Within r2SCAN meta-GGA, Mn incorporated on the Co sublattice (next to 6 Ge and 3 Hf) in CoGeHf (P-62c) (sublattice concentration 1/12) (remark: doubtful: the cell isn't fully relaxed) is found to have a N(E) within ~0.4 eV of E$_{F}$ of 0.307 states/eV per atom, a spin polarization P close to the Fermi level of -4.70 %, a total spin magnetic moment of the cell of 2.797 Bohr magnetons and a max. atomic spin moment m$_{s}$ of 1.614 Bohr magnetons.

Within vdW-DF3-opt2, O$_{18}$ZnZr$_{17}$ (R3) is found to have a N(E) within ~0.4 eV of E$_{F}$ of 0.245 states/eV per atom.

Within HSE06 hybrid DFT, In substituting for Pd (site 1 of 3) in Sr2Pd4CuSn3 (P-4m2) (1 in 16) is found to have a N(E) within ~0.4 eV of E$_{F}$ of 0.416 states/eV per atom.

Within HSE06 hybrid DFT, Lu incorporated on the Sc sublattice (site 2 of 2) in GeS$_{3}$Sc$_{6}$Se$_{2}$ (C2/m) (sublattice concentration 1/18) is found to have a N(E) within ~0.4 eV of E$_{F}$ of 0.356 states/eV per atom.

Within DFT (PBEsol), Zr4PdPt3In8 (I4/mmm) is found to have a N(E) within ~0.4 eV of E$_{F}$ of 0.456 states/eV per atom, a Hill-averaged shear modulus G$_{H}$ of 45.59 GPa, a polycrystalline Young's modulus (Hill) of 121.9 GPa, a highest zone-center phonon frequency of the computed cell of 194.6 cm⁻¹, a mixing energy relative to ZrPdIn$_{2}$ and ZrPtIn$_{2}$ in the P4/mmm structure of -2.558 meV per atom and a VRH Poisson's ratio of 0.336.

Within HISS, a neutral Mo vacancy (site 2 of 5) in AlMo$_{14}$W (P4/mmm) (simulation box of 32 atoms) is found to have a N(E) within ~0.4 eV of E$_{F}$ of 0.507 states/eV per atom.

As$_{2}$Ga$_{4}$InSb$_{3}$ (R3m) was studied in r2SCAN+SOC, where its N(E) within ~0.4 eV of E$_{F}$ equals 0.024 states/eV per atom.

Te substituting for S in TaSn3SSe7 (P3m1) (1 in 4) was studied in rVV10, where its N(E) within ~0.4 eV of E$_{F}$ equals 0.261 states/eV per atom.